DFT results

1. WRu2Ir (Cmcm): r²SCAN spin polarization P of the electric current (P < 0 for minority spin) 0.00 %, smallest principal value of the plasma frequency tensor 4.75 eV, maximum plasma frequency over all directions 4.84 eV, ρλ 10.8 10⁻¹⁶ Ω m², ρλ along the best axis 10.3 10⁻¹⁶ Ω m², ρλ figure of merit along the least favorable axis 11.2 10⁻¹⁶ Ω m²